First-principles data

1. HgP2 (100) (Pna2_1), 4.9 Å thin film: DFT (r2SCAN) electron affinity (EA) 3.58 eV
2. PuOF (P4/nmm), Cl substituting for O, 1 in 8: DFT (r2SCAN) (remark: doubtful) density of electronic states g(E) within roughly 0.4 eV on either side of the Fermi level 0.431 states/eV per atom, spin polarization P close to the Fermi level 100 %
3. MgSc3In2, (110) film, about 8 Å thick: hybrid DFT (HSE06) density of electronic states g(E) within roughly 0.2 eV on either side of the Fermi level 0.816 states/eV per atom
4. CsCaMnCl6 (C2), neutral Cl interstitial (Cl_i), 27-atom supercell, referenced to the pure elements: AM05 (remark: doubtful: it includes the strain energy of another functional's geometry) E_f -0.58 eV
5. SrMnSi, (100)-oriented slab, film thickness ~10 Å, plane indexed on the ordered lattice, La replacing the outermost Sr atoms: DFT (PBEsol) (remark: doubtful) mean distance to the closest neighbouring atom 2.531 angstrom, z_max − z_min of the atomic positions 7.358 angstrom, d_NN between a substituted site and the rest of the film 2.860 angstrom
6. ordered Cd0.6Hg0.4Te (100) (Imm2), 4.6 Å thin film: hybrid DFT (HSE06) theoretical bandgap energy 2.38 eV
7. Zn3Sb2 (P-1), S substituting for Sb (site 2 of 2), 1 in 12: vdW-DF3-opt1 density of electronic states g(E) within roughly 0.4 eV on either side of the Fermi level 0.131 states/eV per atom
8. LaCN2F (P21/m), (110) surface, 12.6 Å film: HISS theoretical E_g^dir 4.974 eV